{"formula": "InGaAs₂", "case": "In primary knock-on atom (PKA), CuAu-ordered zinc blende, PKA bonded to 4 As, 144-atom supercell, 0 K, recoil ≈3° off [100], 56° from the nearest bond direction, impact parameter 1.9 Å to the As atom 4.5 Å ahead, single trajectory at E_PKA = 18.8 eV", "xc": "r2SCAN molecular dynamics", "recoil atom displacement after 835.47 fs [Å]": 5.79}
{"formula": "antimony(III) telluride", "case": "Te primary knock-on atom (PKA), tetradymite-type (R-3m), 3-fold Sb coordination of the PKA, 140 atoms, 0 K, r2SCAN+rVV10 lattice constants, PKA launched ~3° from the bond vector to one neighbour, 3° from the nearest PKA→neighbour bond vector, polar angle 53° from c, passing 0.2 Å from the Sb atom 3.0 Å along its path, one run with E_PKA = 35.7 eV", "xc": "r2SCAN molecular dynamics", "recoil atom displacement after 77.41 fs [Å]": 1.48, "recoil atom displacement after 116.74 fs [Å]": 1.29, "recoil atom displacement after 174.71 fs [Å]": 0.84, "recoil atom displacement after 260.64 fs [Å]": 0.18, "recoil atom displacement after 394.69 fs [Å]": 0.55, "recoil atom displacement after 589.69 fs [Å]": 1.15}